Simulation summary

hexagonal CdK₆Te₄ [P6₃mc, #186] by hybrid DFT (HSE06) → electronic dielectric constant 3.91, index of refraction 1.98, n_max − n_min 0.038, sub-bandgap reflectance 0.108, electronic polarizability αe 50.8 Å³ per formula unit
monoclinic KMnC₃N₃ [P2₁/c, #14] by DFT (r2SCAN) (remark: without LO-TO splitting) → maximum zone-center phonon frequency (no LO-TO splitting) 2106 cm-1
tetragonal InZrIr₂ [I4/mmm, #139] by DFT (r2SCAN) → electron–phonon coupling constant λ 0.19, proportion of the total e-ph coupling strength λ carried by the three lowest-lying branches 48 %, Tc 0.00 K, anisotropic superconducting transition temperature 0.00 K, renormalized Sommerfeld coefficient γ0(1 + λep) 2.6 mJ/(K² mol of formula units), D(EF) including both spins 0.23 per eV per atom
orthorhombic HfO₂ [Pbca, #61] by DFT (r2SCAN) → average second-order on-site IFC of Hf atoms 374 N/m, average second-order on-site IFC of O atoms 230 N/m